According to r2SCAN with semicore states, an O atom (bonded to 2 In and 2 Zn at 2.00 to 2.25 Å) in InGaZnO4 quenched into the amorphous state at 3 K ps⁻¹ (pristine, quenched model 4) (remark: such values missed their lab check; a learned potential made the glass) has a ¹⁷O quadrupole coupling constant (C_Q) of 1.85 MHz.
At the hybrid DFT (HSE06) level, nitrogen substituting for oxygen in amorphous indium gallium zinc oxide (In:Ga:Zn = 2:2:1) (site: O, original bonds: O–Ga 1.83 Å, O–Ga 1.87 Å, O–In 2.19 Å) (remark: a learned potential made the glass; not checked against measurements, and a related check on crystals missed; a single hole may be bound too weakly; one site in one model) shows a correlation energy U including structural relaxation of 0.15 eV.